DFT results

| Crystal | Symmetry | Case | Method | E_vac − E_VBM [eV] |
|---|---|---|---|---|
| K2HgGeSe4 | I-42m | (100) surface, 15.9 Å film | hybrid DFT (HSE06) | 6.07 |
| K2HgCl4 | C2/m | (010) surface, 10.4 Å film | r2SCAN+D4 | 7.34 |
| MgZn4Se4Te | Imm2 | (010) surface, 8.2 Å film | DFT (r2SCAN) | 5.70 |
| gallium oxide (GaO) | Immm | (100) slab, 9.8 Å thick film | r2SCAN+rVV10 | 4.93 |
| InSnSe3 | P-31m | sheet, 2 layers | mBEEF | 6.05 |
| Ga₂SSe₂ | Cm | (010) slab, 9.4 Å thick film | DFT (LDA) | 5.66 |
| ordered AlP₀.₆As₀.₂Sb₀.₂ | R3m | (112̄0) slab, 6.0 Å thick film | hybrid DFT (HSE06) | 5.53 |
| Ba2TlPCl2 | P-6m2 | (11-20) surface, 4.4 Å film | DFT (r2SCAN) | 2.98 |
| Mg₂GeSe₄ | I4̄2m | (101) slab, 15.7 Å thick film | WC | 6.08 |
| cesium bromide (CsBr) | - | (101̄0)-oriented film, film thickness ~13 Å | DFT (LDA) | 4.75 |
| Sr₃AsBi | Pmmn | (100) slab, 9.6 Å thick film | DFT (PBEsol) | 3.93 |
| VOF₃ | Cmc2₁ | 2D form, thickness 1 layer | HSE06+D3 | 11.47 |